CaVSiO4 (Imma); r2SCAN+U; magnetization M 0.00 Bohr magnetons per atom